Computed values

| crystal | space group | system | theory | remark | net spin on the atom (in its Voronoi cell) [electrons] |
|---|---|---|---|---|---|
| 4H-silicon carbide | - | nitrogen–magnesium defect pair (N$_\text{C}$–Mg$_\text{Si}$), 4H polytype, charge +1, spin 1, on the hexagonal site of C and the quasi-cubic site of Si, about Cs symmetry, nucleus: Si with 4 C at 1.85 to 1.88 Å, 1.85 Å from the atom with the most spin, mean of 2 alike, the higher in isotropic coupling's size of 2 such | DD-PBE0 on HSE06 geometries | - | 0.001 |
| monoclinic hafnium oxide | P2$_{1}$/c | interstitial iridium (Ir$_\text{i}$), charge 0, spin 1/2, about C1 symmetry, nucleus: Hf with 7 O at 2.11 to 2.25 Å and 1 Ir at 2.51 Å, 2.51 Å from the atom with the most spin | PBEsol on HSE06 geometries | this charge is never the stable one | -0.004 |